DFT results

We ran DFT-r2SCAN on stannite-type Cu2FeGeSe4 and found that its maximum site-projected spin moment is 3.278 μB. When Fe4Co3Pd (P4/mmm) is calculated with EAM (force field) (remark: doubtful: it relaxed to a cell whose proportions differ from the given one's by over 8%), the elastic modulus C44 is 117.4 GPa. We ran DFT (LDA) on PtNi3GeSi3 (Pm) (+3% uniaxial strain along [100]) (remark: doubtful) and found that its E_strained − E_unstrained is 6.979 meV atom⁻¹. We ran MACE-MPA-0 (machine-learned potential) on B2 AlRh (Pm-3m) and found that its volume per atom is 13.5 Å³ per atom. We ran DFT-PBE on La2ScAlO6 (P4/mmm) (remark: doubtful: it includes the strain energy of another functional's geometry) and found that its E_form is -3.38 eV/atom. When Pb2SiSe4 (P21/c) (+1.5% biaxial strain in the (001) plane) is calculated with DFT-r2SCAN, the effective mass of electrons is 0.43 m_0. We ran LDA+U on Gd2O3 (P-3m1) (on the lattice of La2O3) and found that its maximum site-projected spin moment is 6.865 μB. We ran DFT-PBEsol on CoCuAl5 (Cm) and found that its lattice parameter along the a axis is 8.773 angstrom, its unit-cell edge length b is 2.795 angstrom, its lattice parameter c is 8.033 angstrom, its density is 4.345 g/cm³, its mean nearest-neighbour (NN) spacing is 2.533 angstrom and its lattice parameter β (conventional cell) is 92.80 deg. When LuAlO3 (R3c) (on the lattice of InAlO3) is calculated with DFT-PBE, the calculated band gap E_g is 5.10 eV. We ran DFT-PBE on PtPd5Ge2Si (Pm) (+1% uniaxial strain along [100]) and found that its lattice parameter along the a axis is 6.708 angstrom, its unit-cell edge length b is 3.510 angstrom, its lattice parameter c is 6.698 angstrom, its density is 10.90 g/cm³, its mean nearest-neighbour (NN) spacing is 2.503 angstrom and its shortest Si nearest-neighbour distance is 2.499 angstrom. When wurtzite MgO (P63mc) (+1.5% biaxial strain in the (0001) plane) is calculated with DFT-PBE, the calculated smallest direct gap is 3.239 eV. When unstrained MgO (rocksalt, Fm-3m) is measured, the band gap is 7.5 eV (approximate value). When ZrTaSiGe (Pmm2) (at 16 GPa) is calculated with DFT-PBE, the density of electronic states g(E) within roughly 0.2 eV on either side of the Fermi level is 0.429 states/eV per atom. When Pb2HfZrO6 (R3m) (+1.2% biaxial strain in the (11-20) plane) is calculated with vdW-DF-cx, the calculated smallest direct gap is 3.014 eV. We ran DFT-PBEsol on SrCaSn2O6 (Fm-3m) (at 5 GPa) and found that its lattice parameter along the a axis is 7.993 angstrom, its density is 5.998 g/cm³, its mean nearest-neighbour (NN) spacing is 2.164 angstrom, its shortest Sn nearest-neighbour distance is 1.998 angstrom, its longest Sn–neighbour distance in the first coordination sphere is 1.998 angstrom and its relative volume change is -2.855 %. We ran PET-OMAD-S (machine-learned potential) on Ni2PAs (P-6m2) (+3% biaxial strain in the (0001) plane) (remark: without LO-TO splitting) and found that its maximum zone-center phonon frequency (no LO-TO splitting) is 349 cm-1. We ran DFT-PBE on a sheet of InSbTe3 (+1% uniaxial strain along a shortest lattice vector) and found that its calculated smallest direct gap is 1.025 eV. When SrLuCuS3 (Cmcm) (-1.5% biaxial strain in the (001) plane) is calculated with DFT-r2SCAN, the longest Sr–neighbour distance in the first coordination sphere is 3.054 angstrom and the out-of-plane strain normal to (001) is 0.760 %. We ran PBE+D3(BJ) on Zn4S3Se (P3m1) and found that its calculated smallest direct gap is 1.438 eV. We ran PET-OMAD-S (machine-learned potential) on Nb2C (P-3m1) and found that its elastic modulus C44 is 36.75 GPa, its Hill-averaged Poisson ratio is 0.353, its polycrystalline longitudinal sound velocity is 5.819 km/s, its aggregate shear-wave velocity V_S is 2.773 km/s and its Debye temperature from elastic constants is 386.9 K. In experiments on NbC0.5 (alloy, rhombic), the Debye temperature is 662 K (calorimetric). We ran DFT-PBEsol on Mg4SnSiO8 (F-43m) (remark: doubtful) and found that its directional harmonic mean hole mass ⟨1/m_h*⟩⁻¹ is 3.402 m_0. When Mo2SSe3 (P-6m2) (-0.75% biaxial strain in the (0001) plane) is calculated with HSE06@PBE, the calculated smallest direct gap is 1.604 eV. When Co5PtNi4 (P3m1) is calculated with EAM (force field), the elastic modulus C44 is 59.03 GPa, the Hill-averaged Poisson ratio is 0.340, the polycrystalline longitudinal sound velocity is 4.990 km/s, the aggregate shear-wave velocity V_S is 2.458 km/s and the Debye temperature from elastic constants is 365.2 K. We ran PBE0@PBE on Ga4TeSe3 (P3m1) (+2.4% uniaxial strain along [11-20]) and found that its calculated band gap E_g is 1.61 eV. We ran PBE+D3(BJ) on 3R-MoS2 (R3m) (+1.2% uniaxial strain along [11-20]) and found that its E_strained − E_unstrained is 1.507 meV atom⁻¹ and its uniaxial tensile stress (negative in compression) is 2.463 GPa.